Simulation summary

HSE06 ΔSCF on r2SCAN geometries run on zinc-blende indium phosphide, O_P–O_P, charge 0, atom: P with 4 In at 2.54 to 2.74 Å, 4.3 Å from the defect (remark: such values missed their lab check, which had only other elements; one k-point can split like atoms by about 0.3 eV) finished: P 2p binding energy shift with respect to the pristine bulk = -0.34 eV